Computed values

crystal, system, functional, remark, result
amorphous HfO2 with 6.7 OH per nm², "reaction [C7H7N]H* + Hf(NMe2)4 → [C7H7N]Hf(NMe2)3* + HNMe2 (Hf(NMe2)4 = tetrakis(dimethylamido)hafnium) at a full inhibitor layer of p-toluidine (bound by toluidine + OH* → C7H8N* + H2O; 4.2 per nm²), 1.19 nm² cell", HSE06-D3(BJ)//r2SCAN+rVV10, "not checked against measurements; from a constrained structure, not a true saddle; one patch of a glass that a learned potential made", transition-state energy (relative to the separated reactants) 4.09 eV; activation barrier (from the adsorbed state) 4.80 eV
clean TiN(100), "reaction MoCl5 → MoCl4* + Cl* at a full inhibitor layer of octylphosphonic acid (bound by OctPO3H2 → PC8H18O3* + ½ H2; 5.0 per nm²), 1.78 nm² supercell", r2SCAN+rVV10, "not checked against measurements; a product has no bond to the surface, and might desorb", reaction energy (from the separated reactants to the adsorbed products) -2.18 eV